Calculated properties

Calculations on MnP-type NiSi with Sb substituted on Si sites at the (101) twin boundary (solute coverage of one atom per 1.01 nm²) with DFT-r2SCAN (remark: not checked against measurements) yield a segregation energy from a substitutional site in bulk NiSi (negative if bound) (most stable site) of -0.77 eV.